DFT results

[DFT (r2SCAN)] orthorhombic LaCoAl2 (space group Cmcm, no. 63): ΔH_f = -0.44 eV atom⁻¹
[DFT (r2SCAN)] orthorhombic La3Au4Si4 (space group Immm, no. 71): ΔH_f = -0.74 eV atom⁻¹
[r2SCAN+U] monoclinic Ca2ScUO6 (space group P21/c, no. 14): ΔH_f = -3.61 eV atom⁻¹
[DFT (r2SCAN)] Ba3LuPd2O9 (space group P63/mmc): ΔH_f = -2.17 eV atom⁻¹
[r2SCAN+U] Sr2NiRuO6 (space group P4/mnc): ΔH_f = -2.08 eV atom⁻¹
[DFT (r2SCAN)] trigonal LaYPd2As2 (space group P-3m1, no. 164): ΔH_f = -1.35 eV atom⁻¹
[DFT (r2SCAN)] hexagonal Na5Cd3F12 (space group P-62m, no. 189): ΔH_f = -2.56 eV atom⁻¹
[r2SCAN+rVV10] triclinic C10H16Cl2N4O8 (space group P-1, no. 2): ΔH_f = -0.17 eV atom⁻¹